Calculated properties

Crystal & Space group & Theory & Stiffness matrix element C44 [GPa] & Poisson's ratio from the Hill-averaged bulk and shear moduli & Longitudinal wave speed c$_{L}$ in a polycrystal [km/s] & Isotropic aggregate V$_{S}$ [km/s] & Debye temperature from elastic wave velocities [K] \\
\hline
BaCdOPo & P6$_{3}$mc, no. 186 & PET-MAD-S 1.6 (machine-learned potential) & 20.70 & 0.303 & 3.222 & 1.712 & 185.3 \\
Zn$_{3}$Cd$_{3}$Se$_{2}$Te$_{4}$ & P3m1, no. 156 & PET-MAD-S 1.6 (machine-learned potential) & 14.75 & 0.322 & 3.474 & 1.782 & 191.7 \\